Compound & Symmetry & Case & Functional & Remark & Result & expt. \\
\hline
tetragonal CdK$_2$SiTe$_4$ & I$\bar{4}$2m & - & HSE06 hybrid DFT & - & lattice parameter a 8.669 Å; unit-cell edge length c 7.242 Å; theoretical density 4.448 g/cm3; ⟨d$_{NN}$⟩ 2.844 Å & - \\
rhombohedral MoZn$_2$ & R$\bar{3}$m & fixed MoPd$_2$ cell & r2SCAN+SOC & - & electronic density of states near the Fermi level (within about 0.2 eV) 0.500 states/eV per atom; mean Fermi velocity ⟨v$_F$⟩ 4.980 10⁵ m/s & - \\
orthorhombic Al$_3$GaN$_5$Y & Imm2 & - & SevenNet-l3i5 (machine-learned potential) & - & volume 12.3 Å3/atom & - \\
trigonal Al$_2$GaSb$_3$ & P3m1 & 2 GPa & GW (G₀W₀@PBE) & - & calculated E$_g$ (direct) 1.145 eV & - \\
orthorhombic Al$_2$GaIr$_3$Rh$_3$Sc$_3$ & Imm2 & - & r2SCAN meta-GGA & - & electronic density of states near the Fermi level (within about 0.4 eV) 0.213 states/eV per atom; Γ-point frequency of the computational cell's topmost phonon branch 349.2 cm⁻¹; mixing enthalpy with respect to F$\bar{4}$3m ScIrRhGa and F$\bar{4}$3m ScIrRhAl -0.967 meV/atom & - \\
orthorhombic Al$_4$Ga$_3$InLa$_2$ & Amm2 & - & rMS-RPBEl & - & ΔE$_f$ -0.45 eV per atom & - \\
rhombohedral Au$_2$GaSr & R$\bar{3}$m & - & vdW-DF2 & doubtful: it relaxed to a cell whose proportions differ from the given one's by over 8% & volume 27.3 Å3/atom & - \\
rhombohedral O$_6$PbSc$_2$Ti & R3 & - & DD-r2SCANH+SOC & - & calculated bandgap 4.08 eV & - \\
orthorhombic PtSiTa & Pnma & - & DFT (PBEsol) & - & volume 14.9 Å3/atom & - \\
tetragonal Bi$_2$O$_2$Se & I4/mmm & +1% [001] uniaxial strain & DFT (PBEsol) & without LO-TO splitting & top zone-centre optical mode 434 cm⁻¹ & - \\
cubic GaPtV & F$\bar{4}$3m & - & RPA@r2SCAN & - & ΔE$_f$ -0.49 eV per atom & - \\
monoclinic InLi$_5$O$_4$ & P2/m & - & r2SCAN+rVV10 & - & volume 9.0 Å3/atom & - \\
tetragonal CoIn$_2$Sc$_3$ & P4/mmm & +2.4% biaxial (110) strain at constant perpendicular cell length & DFT (PBEsol) & - & ⟨d$_{NN}$⟩ 2.905 Å; d$_{min}$(Co–first shell) 2.714 Å; longest center-to-vertex distance in the Co coordination polyhedron 2.760 Å & - \\
tetragonal AgLi$_2$O$_4$P & I$\bar{4}$2m & - & DFT (PBEsol) & - & direction-averaged n(0) 1.815; Δn (n$_e$ − n$_o$) -0.067 & - \\
tetragonal Ag$_2$BeI$_4$ & I$\bar{4}$2m & - & vdW-DF3-opt2 & - & ΔE$_f$ -0.62 eV per atom & - \\
orthorhombic F$_2$TeTh & Pmmn & - & SevenNet-0+D3(BJ) (machine-learned potential) & - & B$_0$ 86 GPa & - \\
CsScSeTe & R3m & - & MACE-MPA-0 (machine-learned potential) & without LO-TO splitting & top zone-centre optical mode 237 cm⁻¹ & - \\
tetragonal BeCd$_4$S$_5$ & I$\bar{4}$ & 2 GPa & r2SCAN meta-GGA & - & static dielectric constant ε$_0$ 8.8 & - \\
monoclinic Ag$_2$HfSe$_5$Sr$_2$ & C2/m & - & WC & doubtful: it includes the strain energy of another functional's geometry & ΔE$_f$ -1.22 eV per atom & - \\
WMoSn & I4/mmm & +0.5% biaxial strain in the (001) plane & HSE06 hybrid DFT & - & volume 18.6 Å3/atom & - \\
trigonal Hf$_3$P$_4$V & P3m1 & - & DFT (PBEsol) & without LO-TO splitting & top zone-centre optical mode 411 cm⁻¹ & - \\
hexagonal LuNaO$_2$ & P6$_3$/mmc & 2 GPa & HSE06+BSE & - & index of refraction at 589 nm (excitons included) 1.997 & - \\
rhombohedral LiNbO$_6$S & R3 & - & DFT (PBEsol) & doubtful: two programs disagree under PBEsol & ΔE$_f$ -1.78 eV per atom & - \\
InGa3Sb4 & R3m & - & LAK & - & calculated E$_g$ (direct) 0.202 eV & Ga0.75In0.25Sb (alloy, F-43m): band gap 0.5 eV (polycrystal, 300 K, electrical and optical) \\
rhombohedral Al$_7$As$_3$P$_4$ & R3 & - & r2SCAN+SOC & - & hole effective mass (harmonic mean over directions) 0.336 m0 & - \\
rhombohedral CsInS$_2$ & R$\bar{3}$m & - & DFT (PBEsol) & - & volume 26.3 Å3/atom & - \\
tetragonal BaSe$_2$Te & P4mm & +1% (001) biaxial strain & r2SCAN meta-GGA & - & calculated bandgap 0.00 eV & - \\
MoPt & Pmma & +1.2% shear strain between [010] and [001] & r2SCAN meta-GGA & - & electronic density of states near the Fermi level (within about 0.2 eV) 0.659 states/eV per atom; mean Fermi velocity ⟨v$_F$⟩ 4.001 10⁵ m/s; strain-induced change in total energy 0.931 meV/atom; τ 1.613 GPa & - \\
tetragonal B$_2$Ga$_2$NSr & I4/mmm & - & DFT (PBEsol) & - & electronic density of states near the Fermi level (within about 0.2 eV) 0.203 states/eV per atom; direction-averaged Drude plasma frequency 5.739 eV; ab-plane unscreened plasma frequency 5.650 eV; bare c-axis plasma frequency ω$_p$,c 5.913 eV; product of resistivity and electron mean free path, averaged over directions 13.91 10⁻¹⁶ Ω m²; basal-plane ρλ 15.15 10⁻¹⁶ Ω m² & - \\
hexagonal CHfTeZr & P6$_3$mc & - & PET-MAD-S 1.6 (machine-learned potential) & - & ΔE$_f$ -1.04 eV per atom & - \\
orthorhombic Al$_2$In$_2$N$_3$P & Pmm2 & - & PET-OMAD-S (machine-learned potential) & without LO-TO splitting & top zone-centre optical mode 617 cm⁻¹ & - \\
orthorhombic GaIn$_3$O$_6$ & Cmc2$_1$ & 12 GPa & HLE17 & - & calculated E$_g$ (direct) 1.809 eV & - \\